In at the Σ11 (113)[1-10] symmetric tilt grain boundary in fcc Rh (most stable site, one solute atom per 0.84 nm²) was studied in r²SCAN, where its shortest In-Rh distance from the solute equals 2.74 Å, its Bader charge of the In solute equals 0.80 e and its Voronoi volume of the In solute equals 15.4 Å³.